Computed values

low-density amorphous InGaZnO$_4$ (5.24 g/cm³), Zn atom (bonded to 4 O at 1.89 to 2.14 Å), sample 6, generated by quenching, no defect introduced / LAK on r2SCAN geometries (remark: such values missed their lab check; a learned potential made the glass) / zinc-67 quadrupolar coupling C_Q: 26.8 MHz